DFT results

Task: estimate the GAM result for LaZnAs2 (P4/nmm) (remark: doubtful).
Answer: electronic density of states near the Fermi level (within about 0.2 eV) 0.492 states/eV per atom

Q: What does HSE give for the (11-20) surface plane of C3Cr2NTi2 (R-3m, #166) (film thickness 7.3 Å)?
A: The electronic density of states near the Fermi level (within about 0.2 eV) is 0.282 states/eV per atom.

Q: What does r²SCAN give for the (10-11) surface plane of Co4Cu (R-3m, #166) (film thickness 8.5 Å)?
A: The electronic density of states near the Fermi level (within about 0.2 eV) is 0.664 states/eV per atom, the spin polarization ratio near the Fermi energy is -59.28 % and the largest atomic spin magnetic moment is 2.010 Bohr magnetons.

Q: What does GGA-PBEsol give for the (10-10) surface of Ta4W5 (P-3m1) (15.7 Å film)?
A: The electronic density of states near the Fermi level (within about 0.2 eV) is 0.815 states/eV per atom.

Task: estimate the vdW-DF-cx result for the (110) surface plane of BaMg3 (Fm-3m, #225) (film thickness 11.0 Å).
Answer: electronic density of states near the Fermi level (within about 0.2 eV) 0.752 states/eV per atom

Q: What does GGA-PBEsol give for CrRu4Ti3 (P4/mmm, #123)?
A: The electronic density of states near the Fermi level (within about 0.2 eV) is 0.734 states/eV per atom, the spin polarization ratio near the Fermi energy is 64.98 %, the shear modulus (VRH average) is 105.3 GPa, the Hill Young's modulus E_H is 274.9 GPa, the elastic constant C11 is 394.4 GPa and the elastic constant C12 is 154.5 GPa.

Task: estimate the HSE result for the (010) surface of YSc2PtGa3Ge2 (Amm2) (11.9 Å film).
Answer: electronic density of states near the Fermi level (within about 0.2 eV) 0.147 states/eV per atom

Q: What does r²SCAN give for the (001) surface plane of Fe2Mn (Fmmm, #69) (film thickness 17.9 Å)?
A: The electronic density of states near the Fermi level (within about 0.2 eV) is 0.879 states/eV per atom, the spin polarization ratio near the Fermi energy is 31.68 % and the largest atomic spin magnetic moment is 2.620 Bohr magnetons.

Q: What does OFR2 give for Co2Ga2Sr (P4/nmm, #129)?
A: The electronic density of states near the Fermi level (within about 0.2 eV) is 0.626 states/eV per atom.

Task: estimate the HISS+SOC result for the (11-20) surface plane of HfP2Y (R-3m, #166) (film thickness 3.8 Å) (remark: doubtful).
Answer: electronic density of states near the Fermi level (within about 0.2 eV) 0.383 states/eV per atom

Q: What does HSE12s give for the (100) surface plane of B2BaIrRh (I-4m2, #119) (film thickness 7.8 Å)?
A: The electronic density of states near the Fermi level (within about 0.2 eV) is 0.260 states/eV per atom.

Q: What does HSE give for the (11-20) surface plane of Ga2Ge2La (P-3m1, #164) (film thickness 6.6 Å)?
A: The electronic density of states near the Fermi level (within about 0.2 eV) is 0.245 states/eV per atom.